DFT results

Q: What does HSE06 give for Cu2WS4 [I-42m]?
A: The computed monolayer band gap is 2.53 eV.